First-principles data

Compound	System	Functional	Remark	Relative energy with respect to AbA BcB stacking [meV per unit cell]	Interlayer distance between facing atomic planes [Å]
WSSe bilayer (SeWS/SWSe from the bottom) with AbA AbA registry	under +4% biaxial strain, stacking listed bottom to top, anions in uppercase	DFT-LDA	not checked against measurements	81.31	3.643